Task: estimate the HISS result for intermetallic LiGa<sub>3</sub> in Pm-3m.
Answer: calculated energy gap 0.00 eV